Calculations on PtF6_ads + SiH3_ads → PtF5_ads + SiH3F_ads over PtSi(011) with Si termination (cell axes b < a < c) with rev-vdW-DF2 (remark: this method missed its lab check; no saddle, as the path falls straight to the products; further bonds break past the saddle) yield a maximum energy along the proposed reaction path, relative to the separately adsorbed reactants of 0.41 eV.
Calculations on the surface reaction Zn(C2H5)(ads) + MoO2I2(ads) → Zn(C2H5)I(ads) + MoO2I(ads) on Mo(110) with r2SCAN+rVV10//rev-vdW-DF2 (remark: the same calculation in rev-vdW-DF2 missed its lab check; close to its periodic image, so may depend on the cell's size; no saddle, and the path may rise further; a reactant or product has no intact minimum) yield a maximum energy along the proposed reaction path, relative to the separately adsorbed reactants of 0.65 eV.
With r2SCAN+rVV10//rev-vdW-DF2, we obtain for H2O* + Cl* → HCl* + OH* on IrAl(110) (Al/Ir termination) (remark: the same calculation in rev-vdW-DF2 missed its lab check; no saddle, and the path may rise further) a maximum energy along the proposed reaction path, relative to the separately adsorbed reactants of 0.88 eV.
Calculations on the reaction ScI3* + H* → ScI2* + HI* on Sc/Si-terminated ScSi(010) (axes c < a < b) with optB88-vdW//rev-vdW-DF2 (remark: the same calculation in rev-vdW-DF2 missed its lab check; close to its periodic image, so may depend on the cell's size; no saddle, and the path may rise further; the top lies below the separated reactants or products) yield a maximum energy along the proposed reaction path, relative to the separately adsorbed reactants of 2.84 eV.
With rev-vdW-DF2, we obtain for the reaction TaH* + H* → Ta* + H2* on N-terminated ε-TaN(10-11) (remark: this method missed its lab check; probably too high; no saddle, and the path may rise further; a reactant or product has no intact minimum) a maximum energy along the proposed reaction path, relative to the separately adsorbed reactants of 2.05 eV.
With optB88-vdW//rev-vdW-DF2, we obtain for the reaction MoO2(NH2)Br* + H* → MoO2(NH2)* + HBr* on Mo/N-terminated β-Mo2N(001) (remark: the same calculation in rev-vdW-DF2 missed its lab check; the program warned about an electronic state; probably too high; no saddle, and the path may rise further; the top lies below the separated reactants or products) a maximum energy along the proposed reaction path, relative to the separately adsorbed reactants of 2.19 eV.
Calculations on the surface reaction IrCl3(ads) + AlH2(ads) → AlH2Cl(ads) + IrCl2(ads) on Ir(111) with optB88-vdW//rev-vdW-DF2 (remark: the same calculation in rev-vdW-DF2 missed its lab check; a bond is so stretched that an adsorbate may be little more than its pieces; no saddle, as the path falls straight to the products) yield a maximum energy along the proposed reaction path, relative to the separately adsorbed reactants of 0.25 eV.
Calculations on the reaction Ru(EtCp)2* + O* → Ru(cyclo[C(CHCH3)CHCHCHCH])(EtCp)* + OH* on Ru(0001) with optB88-vdW//rev-vdW-DF2 (remark: the same calculation in rev-vdW-DF2 missed its lab check; no saddle, and the path may rise further) yield a maximum energy along the proposed reaction path, relative to the separately adsorbed reactants of 1.49 eV.
Calculations on NH3* + O* → NH2* + OH* on TiN(100) (N/Ti termination) with RPBE//rev-vdW-DF2 (remark: a lower minimum lies just before the saddle; no saddle was found on the path; the top lies below the separated reactants or products) yield a maximum energy along the proposed reaction path, relative to the separately adsorbed reactants of 0.20 eV.
Calculations on the RhF6(a) + SiCl3(a) → RhF5(a) + SiCl3F(a) step at the silicon-terminated (011) plane of the MnP-type phase of RhSi (indexed with b < a < c) with optB88-vdW//rev-vdW-DF2 (remark: the same calculation in rev-vdW-DF2 missed its lab check; no saddle, as the path falls straight to the products; further bonds break past the saddle) yield a maximum energy along the proposed reaction path, relative to the separately adsorbed reactants of 0.80 eV.
With r2SCAN+rVV10//rev-vdW-DF2, we obtain for Al(CH3CH(CH2)CH3)2* + TiI4* → Al(CH3CH(CH2)CH3)2I* + TiI3* on the Al-terminated γ-TiAl(110) surface (remark: the same calculation in rev-vdW-DF2 missed its lab check; the energy of spin polarization is rev-vdW-DF2's; an adsorbed state has a lower form, perhaps behind a barrier; the program warned about an electronic state; close to its periodic image, so may depend on the cell's size; a lower minimum lies just before the saddle; no saddle was found on the path; the slab's lower magnetic state isn't used; the top lies below the separated reactants or products) a maximum energy along the proposed reaction path, relative to the separately adsorbed reactants of -1.61 eV.
With optB88-vdW//rev-vdW-DF2, we obtain for the reaction RhCl(CO)2* + H* → Rh(CO)2* + HCl* on Rh(111) precovered with 11.9 H per nm² (1.01 nm² cell) (remark: the same calculation in rev-vdW-DF2 missed its lab check on clean surfaces' barriers; no saddle was found on the path) a maximum energy along the proposed reaction path, relative to the separately adsorbed reactants of 1.28 eV.
With r2SCAN+rVV10//rev-vdW-DF2, we obtain for the reaction TiBr* + H* → Ti* + HBr* on Si-terminated TiSi(210) (axes b < c < a) (remark: the same calculation in rev-vdW-DF2 missed its lab check; no saddle, and the path may rise further) a maximum energy along the proposed reaction path, relative to the separately adsorbed reactants of 2.58 eV.
Calculations on Si3H8* + I* → SiH3SiH2SiH2* + HI* on Si-terminated NbSi2(10-12) with rev-vdW-DF2 (remark: this method missed its lab check; no saddle was found on the path) yield a maximum energy along the proposed reaction path, relative to the separately adsorbed reactants of 1.49 eV.
Calculations on the reaction Co(EtCp)2* + O* → Co(cyclo[C(CHCH3)CHCHCHCH])(EtCp)* + OH* on Co(0001) with optB88-vdW//rev-vdW-DF2 (remark: the same calculation in rev-vdW-DF2 missed its lab check; no saddle, and the path may rise further) yield a maximum energy along the proposed reaction path, relative to the separately adsorbed reactants of 1.01 eV.
With rev-vdW-DF2, we obtain for the surface reaction Al(CH3)3* + RuCl2(CO)3* ⟶ Al(CH3)3Cl* + RuCl(CO)3* on the Al-terminated RuAl(100) slab (remark: this method missed its lab check; no saddle, as the path falls straight to the products; the top lies below the separated reactants or products) a maximum energy along the proposed reaction path, relative to the separately adsorbed reactants of -0.09 eV.
Calculations on the step in which surface-bound Al(CH3CH(CH2)CH3)2 and RhCl(PF3)2 react to leave Al(CH3CH(CH2)CH3)2Cl and Rh(PF3)2 bound to the (110) face of RhAl terminated by aluminum and rhodium with rev-vdW-DF2 (remark: this method missed its lab check; no saddle, as the path falls straight to the products) yield a maximum energy along the proposed reaction path, relative to the separately adsorbed reactants of 0.11 eV.
Calculations on the surface reaction HCl* + O* → OH* + Cl* on the Si-terminated Mo3Si(110) surface with rev-vdW-DF2 (remark: this method missed its lab check; no saddle was found on the path; the top lies below the separated reactants or products) yield a maximum energy along the proposed reaction path, relative to the separately adsorbed reactants of -0.09 eV.
With RPBE//rev-vdW-DF2, we obtain for the WCl6 + SiH3 → WCl5 + SiH3Cl reaction with all species adsorbed on the Si-terminated (112) surface of the tetragonal phase of WSi2 (remark: no saddle, as the path falls straight to the products) a maximum energy along the proposed reaction path, relative to the separately adsorbed reactants of 0.29 eV.
With r2SCAN+rVV10//rev-vdW-DF2, we obtain for the reaction AlH3Br* + TiBr3* → TiHBr3* + AlH2Br* on Al-terminated Al3Ti(110) (remark: the same calculation in rev-vdW-DF2 missed its lab check; may include the slab's own magnetism; the program warned about an electronic state; no saddle was found on the path) a maximum energy along the proposed reaction path, relative to the separately adsorbed reactants of 0.37 eV.
With optB88-vdW//rev-vdW-DF2, we obtain for the surface step AlCl* + H* → Al* + HCl* on the Al/Co-terminated CoAl(110) surface (remark: the same calculation in rev-vdW-DF2 missed its lab check; no saddle was found on the path; the top lies below the separated reactants or products) a maximum energy along the proposed reaction path, relative to the separately adsorbed reactants of 2.45 eV.
Calculations on the reaction AlH(CH3)2* + CuCl* → AlH(CH3)2Cl* + Cu* on the Al-terminated θ-CuAl2(001) surface with rev-vdW-DF2 (remark: this method missed its lab check; no saddle, as the path falls straight to the products) yield a maximum energy along the proposed reaction path, relative to the separately adsorbed reactants of 0.33 eV.
With optB88-vdW//rev-vdW-DF2, we obtain for NH2* + O* → NH* + OH* on NiSi(111) (Ni/Si termination) (remark: the same calculation in rev-vdW-DF2 missed its lab check; no saddle was found on the path) a maximum energy along the proposed reaction path, relative to the separately adsorbed reactants of 0.65 eV.
Calculations on the elementary step *H2O + *I → *HI + *OH on the Si-terminated (011) surface of IrSi (b < a < c setting) with rev-vdW-DF2 (remark: this method missed its lab check; a lower minimum lies just before the saddle; probably too high; no saddle, and the path may rise further) yield a maximum energy along the proposed reaction path, relative to the separately adsorbed reactants of 0.50 eV.
Calculations on acac* + HCOOH* → Hacac* + HCOO* on Cu(111) (Hacac: acetylacetone (enol), acac: acetylacetonate) with rev-vdW-DF2 (remark: this method missed its lab check; no saddle, as the path falls straight to the products; the top lies below the separated reactants or products) yield a maximum energy along the proposed reaction path, relative to the separately adsorbed reactants of -0.10 eV.
Calculations on HCl* + O* → OH* + Cl* on an Co/Si-terminated CoSi(100) slab with RPBE//rev-vdW-DF2 (remark: no saddle, as the path falls straight to the products) yield a maximum energy along the proposed reaction path, relative to the separately adsorbed reactants of 0.07 eV.
Calculations on the reaction ScI* + H* → Sc* + HI* on Al/Sc-terminated Al3Sc(111) with r2SCAN+rVV10//rev-vdW-DF2 (remark: the same calculation in rev-vdW-DF2 missed its lab check; no saddle, and the path may rise further; the top lies below the separated reactants or products) yield a maximum energy along the proposed reaction path, relative to the separately adsorbed reactants of 2.74 eV.
Calculations on the reaction NH3* + F* → NH2* + HF* on Si-terminated NiSi2(111) with r2SCAN+rVV10//rev-vdW-DF2 (remark: the same calculation in rev-vdW-DF2 missed its lab check; no saddle was found on the path; the top lies below the separated reactants or products) yield a maximum energy along the proposed reaction path, relative to the separately adsorbed reactants of 1.18 eV.
Calculations on the surface reaction HCl* + O* → OH* + Cl* on the Al-terminated Al3Ta(110) surface with RPBE//rev-vdW-DF2 (remark: no saddle, as the path falls straight to the products; the top lies below the separated reactants or products) yield a maximum energy along the proposed reaction path, relative to the separately adsorbed reactants of -0.08 eV.